At the r2SCAN+rVV10 level, a monolayer of In2SSe2 adopting the α-In2Se3 structure, layer sequence Se–In–Se–In–S from top to bottom (the polar form is the one with its fourfold metal below, uniform polarization reversal at fixed lattice, starting with the fourfold metal below and sixfold above, s is the path length over all atoms) (remark: not checked against measurements) shows an energy relative to the starting structure at path length s = 2.63 Å of -19.9 meV per 5-atom cell, an energy relative to the starting structure at path length s = 3.04 Å of 2.7 meV per 5-atom cell, an energy relative to the starting structure at path length s = 3.43 Å of 25.1 meV per 5-atom cell, an energy relative to the starting structure at path length s = 3.81 Å of 31.8 meV per 5-atom cell, an energy relative to the starting structure at path length s = 4.2 Å of 24.6 meV per 5-atom cell and an energy relative to the starting structure at path length s = 4.58 Å of 12.8 meV per 5-atom cell.